Calculated properties

| compound | space group | method | result |
|---|---|---|---|
| HBO2 | P41 | DFT-r2SCAN | net magnetization 0.00 μ_B/atom |
| Y2ZnTe4 | Fd-3m | HSE06+D3 | calculated minimum direct energy gap 0.22 eV; ρ 5.63 g/cm³ |